According to DFT-r2SCAN, SnZnCu2Te2Se2 in P1, #1 has a formation energy of -0.4 eV/atom.